Calculated properties

Compound & Space group & System & Theory & Result \\
\hline
6H-perovskite Ir₂YBa₃O₉ & - & neutral vacant barium site (VBa), Wyckoff position 2b (0, 0, 0.25), in the Ba-rich limit & r²SCAN & E_f (unrelaxed) 7.61 eV; ΔM_tot 3.5 μ_B \\
BiSiTe3 & P-31m & neutral Bi vacancy, Bi-rich & r²SCAN+rVV10 & E_f (unrelaxed) 2.83 eV; ΔM_tot 1.2 μ_B \\
β-TeO2 & Pbca & neutral O vacancy, site 8c at 0.14 0.17 0.97, O-rich & r²SCAN+rVV10 & E_f (unrelaxed) 3.23 eV; ΔM_tot 0.0 μ_B \\
Tm₃PmNd₄Se₈ & R3̄m & neutral vacant thulium site (VTm), under thulium-rich conditions & r²SCAN+rVV10 & E_f (unrelaxed) 1.15 eV \\